Calculated properties

With RPBE on r2SCAN geometries, we obtain for Pt migration by the vacancy mechanism in RhSi (Pnma) (on Rh's site, paired with a vacancy of Rh, axes b < a < c) (remark: not checked against measurements; activation energies built on it missed their lab check) a diffusion barrier along [010] of 2.71 eV, an upper bound on the migration barrier within the (001) plane of 2.78 eV, an upper bound on the migration barrier for three-dimensional diffusion of 3.18 eV and a highest transition-state energy among the impurity hops, referenced to the ground-state impurity–vacancy complex of 2.71 eV.
Calculations on Au diffusion via vacancies in tetragonal IrO2 (P4_2/mnm) (on the Ir sublattice, in a pair with one Ir vacancy) with RPBE on r2SCAN geometries (remark: not checked against measurements; a structure wasn't relaxed in its final electronic state; activation energies built on it missed their lab check) yield a migration energy in the (001) plane of 3.87 eV, an upper bound on the migration barrier for three-dimensional diffusion of 4.14 eV and a highest transition-state energy among the impurity hops, referenced to the ground-state impurity–vacancy complex of 3.24 eV.
Calculations on an O atom (bonded to 2 Ga and 2 Zn at 1.84 to 2.25 Å) in amorphous In-Ga-Zn oxide (In:Ga:Zn = 1:1:4) (defect-free, quenched sample 6) with HSE06 on r2SCAN geometries (remark: such values missed their lab check; a learned potential made the glass) yield a ¹⁷O C_Q of -3.99 MHz.
With r2SCAN+rVV10, we obtain for SF6 adsorbed on hydroxylated β-Ga2O3(010), with 5.8 terminal OH and 5.8 bridging OH per nm² (coverage 0.73 per nm², intact) an adsorbate charge state from Bader charge analysis (net charge, electron gain negative) of -0.03 e and an adsorption-induced change in vacuum level, ΔE_vac of -0.10 eV.
Calculations on CHF3 adsorbed on fluorinated rutile SnO2(110) with 4.7 terminal and 4.7 bridging F per nm² (intact molecule, surface coverage 0.78 nm^-2) with ωB97M-V//r2SCAN+rVV10 (remark: not checked against measurements; depends on the slab's thickness) yield an adsorption energy, negative when adsorption is favourable of -0.33 eV.
With PBEsol on HSE06 geometries, we obtain for Os on Si's site in beta-Si3N4 (P63/m) (charge +1, spin 1/2, about Cs symmetry, nucleus: Si with 4 N at 1.71 to 1.73 Å, 3.02 Å from the atom with the most spin, mean of 2 alike) (remark: the isotropic part lacks core polarization) an isotropic HFCC of ²⁹Si of 2.67 MHz and an anisotropic part b of the silicon-29 hyperfine interaction (where A∥ = a + 2b) of -0.75 MHz.
Calculations on gaseous BiF4 (name: bismuth tetrafluoride) with G0W0@ωB97X-D3(BJ)//ωB97X-D3(BJ) (remark: not checked against measurements) yield a binding energy of occupied level 1 counted down from the HOMO, degenerate levels counted once of 11.6 eV, a binding energy of occupied level 2 counted down from the HOMO, degenerate levels counted once of 15.0 eV, a binding energy of occupied level 3 counted down from the HOMO, degenerate levels counted once of 15.4 eV, a binding energy of occupied level 4 counted down from the HOMO, degenerate levels counted once of 16.2 eV, a binding energy of occupied level 5 counted down from the HOMO, degenerate levels counted once of 17.0 eV and a binding energy of occupied level 6 counted down from the HOMO, degenerate levels counted once of 21.1 eV.
Calculations on CoCl2* on CoSi2(111) (Si-terminated) with 9.0 Cl per nm² pre-adsorbed (surface cell area 1.12 nm²) with rev-vdW-DF2 (remark: the surface itself rearranges; the layer rearranges into a higher form than its reference, and a lower one may exist; an adsorbed state may be short-lived; may include a further rebuilding of the surface) yield a sum of net atomic Bader charges over the adsorbate of -0.85 e, a work function shift upon adsorption of 0.06 eV and a harmonic ν_max of the adsorbate of 373 1/cm.
Calculations on H atom transfer from adsorbed CH2N to the Al-terminated NiAl(100) surface, leaving HCN* with harmonic transition-state theory on optB88-vdW//rev-vdW-DF2 (remark: the same calculation in rev-vdW-DF2 missed its lab check on barriers; the barrier may be too low, as DFT didn't follow the whole path) yield a log10 of the rate constant of the forward reaction in s⁻¹ at 200 °C of 7.4, a log10 of the rate constant of the forward reaction in s⁻¹ at 300 °C of 8.4, a log10 of the rate constant of the forward reaction in s⁻¹ at 400 °C of 9.2 and a log₁₀(k_−1/s⁻¹), reverse step, per site with θ = 1 for each reacting adsorbate, T = 300 °C of 5.0.
With BEEF-vdW on rescaled rev-vdW-DF2 geometries, we obtain for outward diffusion of H at the Mo(100) surface (the most weakly bound atom of an adsorbed layer of 10.1 H atoms/nm² (8 per cell), with the others left on the surface, from its most stable site 2.15 to 4.3 Å deep to that up to 2.15 Å deep) (remark: not checked against measurements) an overall barrier height excluding zero-point energy of 0.21 eV.
Calculations on a Ga atom (bonded to 5 O at 1.83 to 2.05 Å) in non-crystalline In-Ga oxide of metal composition In:Ga = 1:5 (melt-quench model no. 7, without defects) with HSE06 on r2SCAN geometries (remark: such values missed their lab check; a learned potential made the glass) yield a quadrupole interaction constant C_Q of the ⁷¹Ga nucleus of 20.8 MHz.
Calculations on a complex of a substitutional K impurity at the Sn site and H in an interstitial position in alpha-SnO (charge 0, C1 but nearly Cs symmetry, atom: the defect's H, with 1 O as neighbours) with DFT (r2SCAN) (remark: the structure may be metastable in r2SCAN) yield an on-site force constant along the stiffest axis (all other atoms fixed) of 39.9 eV/Å², a self-force constant along the middle principal axis with the rest of the lattice frozen of 3.89 eV/Å², an on-site force constant along the softest direction (all other atoms fixed) of 2.19 eV/Å² and an EZP(H) − EZP(D) in the harmonic approximation of 90 meV.
With LAK on r2SCAN geometries, we obtain for an O atom (bonded to 2 Ga and 1 Zn; 3.43 Å from the defect) at an O vacancy (charge +2; the missing O was bonded to 2 Ga and 1 Zn; nearest metals Zn at 2.6 Å, Ga at 2.9 Å, Ga at 3.0 Å, Zn at 3.1 Å and Zn at 3.2 Å) in amorphous In-Ga-Zn-O (In:Ga:Zn = 1:1:2) (remark: such values missed their lab check; a learned potential made the glass; includes a lasting rearrangement of the glass) a ¹⁷O C_Q of 5.90 MHz.
Calculations on the surface reaction Al(CH3)2Cl* → Al(CH3)2* + Cl* over Al3Sc(111) (Al/Sc termination) at an acac coverage of 2.5 per nm² (2.03 nm² cell, acac: acetylacetonate) with harmonic transition-state theory on optB88-vdW//rev-vdW-DF2 (remark: the same calculation in rev-vdW-DF2 missed its lab check on clean surfaces' barriers; the barrier may be too high, as the path starts above the reactants' lowest state; may be too fast, as any rise to the separated fragments isn't counted) yield a log10 of the rate constant of the forward reaction in s⁻¹ at 200 °C of 3.9, a log10 of the rate constant of the forward reaction in s⁻¹ at 300 °C of 5.3, a log10 of the rate constant of the forward reaction in s⁻¹ at 400 °C of 6.3 and a log10 of the probability of reaction per impinging gas molecule at 300 °C, provided the layer does not block it of -0.4.
With r2SCAN+rVV10//rev-vdW-DF2, we obtain for the HCl* → Cl* + H* step on Si-terminated NiSi2(111) carrying a preadsorbed silicon density of 10.4 per nm² (surface cell area 1.15 nm²) (remark: the same calculation in rev-vdW-DF2 missed its lab check on clean surfaces' barriers) an activation barrier relative to the adsorbed reactant of 0.09 eV, an ETS − E(separately adsorbed products) of 1.94 eV, an apparent activation barrier, referenced to the gas-phase reactant of -0.33 eV and a coverage-induced shift of the transition-state energy from its clean-surface value, both relative to the gas phase of -0.40 eV.
Calculations on Pt on Dy's site in Dy2O3 (Ia-3) (on the 24d site with 6 O neighbours at a mean 2.28 Å) with hybrid DFT (HSE06) (remark: spin-orbit coupling matters here, and is left out; less sure for a partly filled d or f shell; the host's gap may be too narrow) yield a (+2/+1) defect level above the top of the valence band of 0.98 eV, a (+2/+1) defect level below the bottom of the conduction band of 4.48 eV, a (+1/-1) defect level above the top of the valence band of 2.64 eV, a (+1/-1) defect level below the bottom of the conduction band of 2.83 eV, a (-1/-3) defect level above the top of the valence band of 3.90 eV and a (-1/-3) defect level below the bottom of the conduction band of 1.56 eV.
Calculations on grain boundary diffusion of Ru along the Σ5 (210)[001] symmetric tilt grain boundary in fcc Cu with RPBE (remark: the same calculation in r2SCAN missed its lab check) yield a segregation energy relative to the most stable site in bulk Cu (negative = favourable) of 0.03 eV.
Calculations on the gas-phase oxidative addition Mo(EtCp)2 + NH3 → MoH(EtCp)2(NH2) with ωB97M-V//ωB97X-D3(BJ) (remark: this method missed its lab check on activation energies) yield a ΔH‡(298 K) relative to separated reactants on the singlet surface of 74.2 kJ mol⁻¹.
With LAK on r2SCAN geometries, we obtain for an O atom (bonded to 4 In; 2.41 Å from the defect) at interstitial H (charge -1; as H on metal; nearest metals Ga at 1.8 Å, In at 2.0 Å, In at 2.7 Å, Ga at 3.2 Å and In at 3.4 Å) in non-crystalline In-Ga oxide of metal composition In:Ga = 1:2 (remark: such values missed their lab check; a learned potential made the glass; usually not the lowest form at this charge; the sign means little, as η is near 1) a ¹⁷O C_Q of -2.14 MHz.
With r2SCAN+rVV10, we obtain for perovskite SrZrO3 with 1 Mg for Zr and 2 La for Sr in 8 formula units (lowest arrangement found, stress-free, space group P1, pseudocubic axes a ≤ b ≤ c) (remark: this method missed its lab check; the cell is polar, so this may be a frozen ferroelectric's response) a soft-mode frequency ωs in the a direction of 123 1/cm, a soft-mode wavenumber along b of 209 1/cm, a frequency of the soft mode polarized along c of 216 1/cm, a soft-mode share of the a-axis lattice permittivity of 0.11, a relative weight of the soft mode in the phonon part of the permittivity (E ∥ b) of 0.07 and a soft-mode dielectric strength normalised to the sum over all polar phonons (E ∥ c) of 0.09.
Calculations on V_Si near the Si4O5N2/Si(001) interface (on the Si side, 7.7 Å from interface 1, site with 4 Si nearest neighbors, Fermi level at the Si valence band maximum, Si reservoir) with DFT (r2SCAN) (remark: one site in one model; a broken-symmetry spin state; not checked against measurements) yield an E_form(q = 0) of 3.75 eV.
Calculations on an excess fluorine atom in a-Ta4N (in one simulation cell, at the energetically most favorable site, 2.21, 2.23, 2.49 and 2.55 Å from neighboring Ta atoms) with DFT (r2SCAN) (remark: a most stable site has a host atom moved to another place, and a lower one may have been missed; a learned potential made the glass) yield a F Bader charge of -0.84 e, an approximate volume change per added F atom of 7.5 Å3 and a maximum host-atom displacement (N atom) of 3.05 angstrom.
With DFT (r2SCAN), we obtain for a substitutional Bi impurity at the La site in A-type La2O3 (charge 0, atom: O with 1 Bi at 2.20 Å and 3 La at 2.41 Å, 2.2 Å from the defect) an O Bader charge q (ground state) of -1.33 e and a change in O Bader charge relative to the perfect crystal of 0.03 e.
Calculations on the reaction AlH3(N(CH3)3)* → AlH2(N(CH3)3)* + H* on Al-terminated D023-ZrAl3(110) with rev-vdW-DF2 (remark: this method missed its lab check; only an estimate, as no saddle converged) yield an activation barrier relative to the adsorbed reactant of 0.07 eV and an apparent activation barrier, referenced to the gas-phase reactant of -1.66 eV.